First-principles data

Al3Ru in P42/mnm, no. 136 by HSE06 => calculated bandgap 0.50 eV
Hf2ZrIr9 in P4/mmm, Ta substituting for Hf, 1 in 4 by PBEsol => density of electronic states g(E) within roughly 0.4 eV on either side of the Fermi level 0.668 states/eV per atom
TiZrGe4O12 in C2, no. 5, neutral vacancy on the germanium sublattice (site 1 of 2), 36-atom cell by PBEsol => total spin magnetic moment of the cell 2 μ_B, maximum spin magnetic moment on a single atom 0.542 μ_B
LiCuHPS4 in P1 by PBEsol => calculated density 2.780 g/cm^3, average nearest-neighbour interatomic distance 1.941 Å, unit cell dimension a 4.917 Å, lattice parameter b 5.115 Å, unit cell dimension c 6.483 Å, average distance from Cu to its 4 nearest neighbors 2.281 Å
FeCoSn4 in I422, neutral Sn vacancy, 24-atom cell, from the pure elements by MACE-MPA-0 (machine-learned potential) => defect formation enthalpy ΔHf 1.10 eV
chalcopyrite InCuTe2 by M06 => calculated largest energy gap near the Fermi level 1.342 eV, calculated gap between the highest occupied and lowest unoccupied levels 1.342 eV [experimental value: band gap = 0.95 eV (chalcopyrite, 298 K)]
TiZr3Sb2As2 in P3m1, no. 156, neutral antimony-on-titanium antisite, 32-atom cell, from the pure elements by r²SCAN+SOC (remark: doubtful: it includes the strain energy of another functional's geometry) => defect formation enthalpy ΔHf 3.80 eV
K2B2ZrO6 in R-3m, no. 166 by r²SCAN+D3(BJ)-ATM => calculated largest energy gap near the Fermi level 4.150 eV, calculated gap between the highest occupied and lowest unoccupied levels 4.150 eV